crystal  case  theory  remark  E$_{pot}$ relative to the resting slab plus the isolated projectile [eV]
(2×1)-reconstructed Si$_{0.5}$Ge$_{0.5}$(100) surface with every dimer atom capped by a single Cl  one impact of a neutral 50 eV Kr atom, normal incidence, impact parameter 0.53 Å to Cl (2.0 Å above the top) and 1.22 Å to Ge (at the top), slab at 0 K, at the instant of peak force on the projectile  DFT-r2SCAN  not checked against measurements; one trajectory, not a mean  17.07
reconstructed clean m-HfO$_2$(001) surface  one impact of a neutral 25 eV Ar atom, normal-incidence trajectory, lateral offset 1.65 Å from O (0.1 Å below top) and 1.17 Å from O (1.7 Å below top), T = 0 K, evaluated when the force on the projectile is greatest  PBEsol on r2SCAN geometries  not checked against measurements; one trajectory, not a mean  7.15